Pb4CdS5 (R-3m) was studied in HSE06, where its min. optical phonon freq. at Γ (imag. as negative) equals 31.51 1/cm.

Within HSE06, monoclinic As1 N6 P1 Zn4 (Cm) is found to have a min. optical phonon freq. at Γ (imag. as negative) of 129.0 1/cm.

Within r2SCAN, GaAl4P2As3 (I-4m2) (-1.5% uniaxial strain along [110]) is found to have a min. optical phonon freq. at Γ (imag. as negative) of 77.63 1/cm, a one-third of the trace of the high-frequency dielectric tensor of 8.267 and a static refractive index n(0) averaged over directions of 2.875.

Within GFN1-xTB (tight binding), monoclinic ordered Sn0.5Ge0.25Si0.25 (C2) (-1.2% axial strain in the [100] direction) is found to have a min. optical phonon freq. at Γ (imag. as negative) of 19.28 1/cm.

Within PBEsol, L12 Pt3Sn (Pm-3m) is found to have a min. optical phonon freq. at Γ (imag. as negative) of 90.85 1/cm.

cubic Al1 Cl6 Cs2 K1 (Fm-3m) was studied in PBEsol, where its min. optical phonon freq. at Γ (imag. as negative) equals 13.60 1/cm, its one-third of the trace of the high-frequency dielectric tensor equals 2.787, its static refractive index n(0) averaged over directions equals 1.669 and its birefringence n∥ − n⊥ relative to the optic axis equals 0.000.

Within HSE06, orthorhombic Ca1 Hg1 (Cmcm) (constrained to the CaZn lattice) is found to have a min. optical phonon freq. at Γ (imag. as negative) of 49.64 1/cm.

Within r2SCAN, NaLiCdTiO4 (I-4) (+3% biaxial strain in the (001) plane, other dimensions held) is found to have a min. optical phonon freq. at Γ (imag. as negative) of 137.9 1/cm, a one-third of the trace of the high-frequency dielectric tensor of 3.322, a static refractive index n(0) averaged over directions of 1.823 and a birefringence n∥ − n⊥ relative to the optic axis of 0.046.